DFT results

1. amorphous InGaZnO4, Zn atom (bonded to 4 O; 2.29 Å from the defect) at interstitial H (charge -1; as H on metal; nearest metals Ga at 1.5 Å, Zn at 2.3 Å, Ga at 2.5 Å, Ga at 2.9 Å and Zn at 3.0 Å): LAK on r2SCAN geometries (remark: such values missed their lab check; a learned potential made the glass; the structure isn't a minimum in HSE06; usually not the lowest form at this charge) nuclear quadrupole coupling constant C_Q of ⁶⁷Zn 12.9 MHz